First-principles data

| Crystal | Space group | Method | Cell volume per atom [Å³ per atom] |
|---|---|---|---|
| RbTlAu2I4 | I222 | r2SCAN+rVV10 | 38.0 |
| S4 Se3 Sn6 Te1 | P1 | PET-OMat-S (machine-learned potential) | 28.8 |